First-principles data

compound, case, method, remark, distance from O to its nearest bonded La neighbour [Å], longest O–La bond [Å]
bare hexagonal La₂O₃(0001) surface, "surface O atom (bonded to 4 La; 0.8 Å below the adsorbate-free surface's top heavy atom) beside intact adsorbed acetic acid, 0.83 nm⁻² coverage", r2SCAN+rVV10, "at best metastable, as a reacted form is lower", 2.30, 2.72